Compound	Symmetry	Case	Theory	Result
FeP₄	C2/c	-	r2SCAN	Fe 3d orbital occupancy per atom 7.1; DOS-weighted average of E − E_VBM over occupied Fe 3d states -1.79 eV; P 3p orbital occupancy per atom 3.4; DOS-weighted average of E − E_VBM over occupied P 3p states -4.77 eV
Ba₃PuTe₄	Cmmm	-	HSE06	theoretical bandgap energy 0.00 eV
CuIn₂	C2/c	-	r2SCAN	absolute value of eQV_zz/h at the indium nucleus 96.3 MHz; highest ν_NQR(In) 16.0 MHz
Pa9O2N14	P-3	-	r2SCAN	zz component of the O electric-field-gradient tensor in its principal axis system 0.61 ×10²¹ V/m²; (Vxx − Vyy)/Vzz at the O site 0.00; absolute value of eQV_zz/h at the oxygen nucleus 0.378 MHz; highest ν_NQR(O) 0.114 MHz
HfTi₂Se₄	C2/m	-	r2SCAN	Hf 5d orbital occupancy per atom 2.8; Ti 3d orbital occupancy per atom 2.9; occupied Ti 3d band centre relative to EF -2.21 eV; Se 4p orbital occupancy per atom 4.6; occupied Se 4p band centre relative to EF -4.26 eV
In₃Sn₃Bi	P1̄	-	r2SCAN	zz component of the Bi electric-field-gradient tensor in its principal axis system -19.0 ×10²¹ V/m²; (Vxx − Vyy)/Vzz at the Bi site 0.66; absolute value of eQV_zz/h at the bismuth nucleus 194 MHz; highest ν_NQR(Bi) 31.2 MHz
C₇H₄N₃OTl	P1̄	-	r2SCAN+rVV10	elastic stiffness constant C11 20.0 GPa; elastic stiffness constant C12 11.1 GPa; elastic stiffness constant C13 9.2 GPa; elastic stiffness constant C22 34.2 GPa; elastic stiffness constant C23 20.1 GPa; elastic stiffness constant C33 24.6 GPa
La₅Pt₆	Cmmm	-	r2SCAN	imaginary dielectric function ε2 (interband only) at 3 eV 15; imaginary dielectric function ε2 (interband only) at 5 eV 8.6
Nd₂Sm₂NICl₄	C2/m	-	r2SCAN+rVV10	atomic volume 26.3 Å^3/atom
LaAuSi₃	P2/m	-	r2SCAN	La 5d projected DOS at the Fermi level (states/eV per La atom) 0.35; La 4f projected DOS at the Fermi level (states/eV per La atom) 0.075; Au 5d projected DOS at the Fermi level (states/eV per Au atom) 0.055; Si 3p projected DOS at the Fermi level (states/eV per Si atom) 0.15
La₄MgZn₃	Pmmm	-	r2SCAN	shortest La–Zn distance 3.19 Å; shortest La–Mg distance 3.29 Å
Mg4Ag3Ga2	C2/m	-	r2SCAN	imaginary dielectric function ε2 (interband only) at 3 eV 8.7; imaginary dielectric function ε2 (interband only) at 5 eV 2.3
KTcCl₃	C2/c	-	r2SCAN+rVV10	elastic stiffness constant C11 38.7 GPa; elastic stiffness constant C12 14.6 GPa; elastic stiffness constant C13 9.5 GPa; elastic stiffness constant C22 47.9 GPa; elastic stiffness constant C23 14.7 GPa; elastic stiffness constant C33 46.6 GPa
CoIn₄	Im3̄m	-	r2SCAN	net magnetization 0.25 μB/atom
Y₆Rh₅Pd	Cmmm	-	r2SCAN	electronic DOS at the Fermi energy 0.49 per eV per atom
Mg(XeF2)2(AsF6)2	Pbam	-	r2SCAN+rVV10	absolute value of eQV_zz/h at the arsenic nucleus 36.9 MHz; highest ν_NQR(As) 18.9 MHz; zz component of the Xe electric-field-gradient tensor in its principal axis system 256 ×10²¹ V/m²; (Vxx − Vyy)/Vzz at the Xe site 0.01; absolute value of eQV_zz/h at the xenon nucleus 707 MHz; highest ν_NQR(Xe) 353 MHz
V2Pd6Au	C2/m	-	r2SCAN	free-carrier plasma frequency 2.17 eV; √⟨v_F²⟩ 2.01 ×10⁵ m/s; λ × ρ0 24.0 ×10⁻¹⁶ Ω m²; lowest plasma frequency ωp 1.73 eV; plasma frequency along the direction where it is highest 2.67 eV; ρλ product along the best axis 16.5 ×10⁻¹⁶ Ω m²
Na5Pu3O12	P-62m	-	r2SCAN	atomic volume 13.6 Å^3/atom
La₂CeCuS₅	Cmc2₁	-	r2SCAN	saturation magnetization 0.053 T; spin polarization at EF 85 %
NiHg	Pm3̄m	-	r2SCAN	Ni 3d projected DOS at the Fermi level (states/eV per Ni atom) 0.77; Hg 5d projected DOS at the Fermi level (states/eV per Hg atom) 0.025
Hf₆Ru₅Ir	Immm	99Ru Mössbauer parameters	r2SCAN	average isomer shift relative to Ru metal -0.12 mm/s
Ni3ZnC	Pm-3m	-	r2SCAN	imaginary dielectric function ε2 (interband only) at 3 eV 6.9; imaginary dielectric function ε2 (interband only) at 5 eV 8.9
Ca3Mg2In	Cmmm	-	r2SCAN	bulk modulus 30 GPa
Sc₂Rh₅SnGe₂	P4/mbm	-	r2SCAN	average Bader charge of Sc 1.68 e; average Bader charge of Rh -0.80 e; average Bader charge of Sn 0.51 e; average Bader charge of Ge 0.06 e